Calculated properties

## KCuO2(110)/Ge(110) stack
r2SCAN+rVV10 with HSE06 band edges results
valence band discontinuity ΔE_v (positive if higher in the film): -2.31 eV
conduction band discontinuity ΔE_c (positive if higher in the film): -0.0335 eV